With r2SCAN with independent particles and HSE06's gap, where absorption reaches 1 per μm, we obtain for Hg2Mo2O7 (space group P-1, #2) an optical absorption edge taken at α = 1 μm⁻¹ of 3.25 eV.

With r2SCAN+U+rVV10 with independent particles and r2SCAN+U+rVV10's gap, where absorption reaches 1 per μm, we obtain for orthorhombic copper metagermanate (remark: by direct transitions alone, 0.38 eV above the indirect gap) an optical absorption edge taken at α = 1 μm⁻¹ of 2.82 eV.

Calculations on Li2BaNb4O8 (space group P21/m) with r2SCAN+rVV10 with independent particles and HSE06's gap, where absorption reaches 1 per μm (remark: by direct transitions alone, 0.17 eV above the indirect gap) yield an optical absorption edge taken at α = 1 μm⁻¹ of 1.76 eV.

Calculations on Ba4BiZr2SbO12 (space group R3, #146) with r2SCAN with independent particles and HSE06's gap, where absorption reaches 1 per μm (remark: by direct transitions alone, 0.06 eV above the indirect gap) yield an optical absorption edge taken at α = 1 μm⁻¹ of 4.24 eV.